According to RPBE+D4, Ti substituting for Co at the coincidence interface of Si-terminated CoSi2(111) with two sheets of graphene (one solute atom per 1.10 nm², matched at 3:7 surface cells, rotated by 10.9°, graphene strained by 0.1% and 0.1%) (remark: not checked against measurements; an idealized interface, with no sites tried inside the graphene; a lower, rearranged form isn't counted) has a segregation energy from its most stable form, off the lattice sites beside an empty Co site, in bulk CoSi2 (negative if bound) (most stable site) of -0.75 eV.